Computed values

Task: estimate the DFT (r2SCAN) result for triclinic BaPdF5 (P-1).
Answer: E_f -2.7 eV/atom

Q: What does DFT (r2SCAN) give for tetragonal BaCu2Sb2 (I4/mmm)?
A: The absorptive part of the interband relative permittivity at 0.5 eV is 23, the absorptive part of the interband relative permittivity at 0.75 eV is 17, the absorptive part of the interband relative permittivity at 1 eV is 30, the absorptive part of the interband relative permittivity at 1.25 eV is 23, the absorptive part of the interband relative permittivity at 1.5 eV is 18 and the absorptive part of the interband relative permittivity at 2 eV is 15.

Task: estimate the r2SCAN+rVV10 result for monoclinic Na3Pb2PaTe6 (C2/m).
Answer: hull distance 0.0 meV/atom, cohesive energy Ec 3.55 eV/atom, mass density 6.27 g cm⁻³ and ΔHf (incl. SOC) -0.899 eV/atom

Task: estimate the DFT (r2SCAN) result for Ir3PtAl4 (P4/mmm).
Answer: compression modulus 236 GPa